Calculated properties

delta′-dititanium nitride in I41/amd, B substitutional on N, substitution level 1/10; DFT (r2SCAN); substitution energy 3.53 eV
copper zinc tin sulphide (Cu2ZnSnS4) in I-4, Mg substitutional on Zn, substitution level 1/4; PET-MAD-S 1.6 (machine-learned potential); substitution energy -1.19 eV
B20 rhodium monogermanide, As substitutional on Ge, substitution level 1/16; DFT (r2SCAN); substitution energy 0.45 eV
sulvanite-type copper niobium sulfide, Ti substitutional on Nb, substitution level 1/4; MACE-MPA-0 (machine-learned potential); substitution energy -0.64 eV
Al2Ga4As5Sb in Pm, Ge substitutional on Sb, substitution level 1/4; DFT-PBEsol (remark: doubtful); substitution energy 0.53 eV
In3PAs2 in P3m1, C substituting for P, 1 in 4; DFT-PBEsol; substitution energy 3.29 eV
ScSbSeTe2 in R3m, P substitutional on Te (next to 3 Sc), substitution level 1/14; PET-OMAD-S (machine-learned potential) (remark: doubtful: it includes the strain energy of another functional's geometry); substitution energy 1.23 eV
MoZrS4 in P-6m2, As substitutional on S (next to 3 Zr), substitution level 1/16; PET-OMat-S (machine-learned potential) (remark: doubtful: it includes the strain energy of another functional's geometry); substitution energy 2.31 eV
PtSeTe in P3m1, As substitutional on Se, substitution level 1/9; MACE-MPA-0 (machine-learned potential) (remark: doubtful: it includes the strain energy of another functional's geometry); substitution energy 0.20 eV
GeSb2SeTe3, I substitutional on Se in a sheet, substitution level 1/4; PET-MAD-S 1.6 (machine-learned potential); substitution energy -0.51 eV
Ga3PAsSb in P3m1, Se substitutional on Sb, substitution level 1/4; WC (remark: doubtful: it includes the strain energy of another functional's geometry); substitution energy -0.56 eV
Ga3Al3As5Sb in P3m1, Sn substituting for Al (site 2 of 3), 1 in 12; MACE-MPA-0 (machine-learned potential); substitution energy 0.94 eV
PbSb2Te4 in R-3m, Br substituting for Te (3-fold site), 1 in 16; rev-vdW-DF2; substitution energy -0.25 eV
ZnSiPAs in Cc, Ga substitutional on Si, substitution level 1/8; DFT-PBEsol; substitution energy 0.40 eV
Pb3S2Se in I4/mmm, Cl substitutional on S, substitution level 1/10; DFT-PBEsol; substitution energy -0.28 eV
TiTa3C4 in Pm-3m, Zr substitutional on Ti, substitution level 1/4; PET-OMat-S (machine-learned potential); substitution energy 0.11 eV
TiLaNO2 in I212121, Y substitutional on La, substitution level 1/6; DFT (r2SCAN); substitution energy 0.29 eV
CoAl3 in Pm-3m, Ga substituting for Al, 1 in 24; PET-MAD-S 1.6 (machine-learned potential); substitution energy 0.38 eV
SnAg6Sb in Pmm2, In substitutional on Sn, substitution level 1/4; DFT-PBE; substitution energy -0.12 eV
Al2Cu3Ni3 in P-4m2, Au substitutional on Ni (site 2 of 3), substitution level 1/12; DFT-PBEsol; substitution energy 0.53 eV
Bi2AgCoY2 in R3m, Zr substitutional on Y (next to 1 Co), substitution level 1/8; PET-OMAD-S (machine-learned potential); substitution energy 1.01 eV
fluorite-type nickel disilicide, As substitutional on Si, substitution level 1/16; DFT-PBE; substitution energy 0.75 eV
Mg3Cd5Se2Te6 in Cm, Sb substituting for Te (site 6 of 6), 1 in 18; DFT-PBE (remark: doubtful: it includes the strain energy of another functional's geometry); substitution energy 1.72 eV
Zr2AlC MAX phase in P63/mmc, N substituting for C, 1 in 8; DFT-PBEsol; substitution energy -2.29 eV